Computed values

| formula | space group | case | theory | remark | ballistic conductance Gb [G₀] | G_ballistic/A [×10¹⁵ S/m²] | per-area ballistic conductance ratio (G/A)/(G/A)_bulk | conductivity ratio σ/σ_bulk assuming equal, constant relaxation times | percentage of ballistic conductance carried by majority-spin electrons [%] |
|---|---|---|---|---|---|---|---|---|---|
| CoAl | Pm-3m | free-standing 1.26 nm diameter [111] nanowire, 54 atoms per unit cell, composition Al27Co27, T = 300 K, transport along the wire axis | PBEsol | not checked against measurements; functionals differ widely on its moments; the k-mesh may miscount a channel | 6.81 | 0.425 | 0.967 | 0.458 | 35 |